First-principles data

When ordered Mg0.6Cd0.2Zn0.2S0.6Se0.4 (space group Cm, No. 8) is calculated with DFT-LDA (remark: doubtful: it includes the strain energy of another functional's geometry), the ΔE_mix vs. Cm Cd4ZnS3Se2 and Cm Mg4ZnS3Se2 is 3.587 meV atom⁻¹.